First-principles data

formula; symmetry; system; measured; functional; remark; result
Rb₂Te₅; C2/m; (401) surface; -; DFT-r2SCAN; perhaps lowered by a distortion; surface energy 0.20 J/m²
Ga₄Sb₂SnTe; I4̄2m; -; -; r²SCAN+rVV10; -; lattice thermal conductivity in its best direction at 300 K by the Boltzmann equation in r2SCAN 14.90 W/(m K)
KNiIO6; P312; -; -; r²SCAN+U; -; "density 4.12 g/cm³; energy above competing phases 13 meV/atom"
FePt₈; P1̄; -; -; DFT-r2SCAN; -; volume 15.1 Å³ per atom
Er₃Tl₄; R3̄; -; -; anisotropic Eliashberg theory in r²SCAN; -; superconducting temperature by anisotropic Eliashberg theory in r2SCAN 3.0 K
BiSbO4; P-1; -; -; DFT-r2SCAN; -; "lattice thermal conductivity along a at 300 K by the Boltzmann equation in r2SCAN 2.72 W/(m K); lattice thermal conductivity along b at 300 K by the Boltzmann equation in r2SCAN 2.25 W/(m K); lattice thermal conductivity along c at 300 K by the Boltzmann equation in r2SCAN 2.93 W/(m K); free path beyond which half of the heat is carried at 300 K by the Boltzmann equation in r2SCAN 31.3 nm; mean lattice thermal conductivity with one isotope of each element at 300 K by the Boltzmann equation in r2SCAN 2.60 W/(m K); share of the heat-carrying phonons' scattering that is by four-phonon collisions at 300 K by the Boltzmann equation in r2SCAN 9.2 %"
AlHo₃S₆; Cmc2₁; (131) surface; -; r²SCAN+rVV10; -; surface energy 0.88 J/m²
calcium monoaluminate-II; -; -; density 2.981 g/cm³ (298 K); DFT-r2SCAN; -; "density 3.00 g/cm³; energy above competing phases 10 meV/atom; cohesive energy 6.26 eV/atom"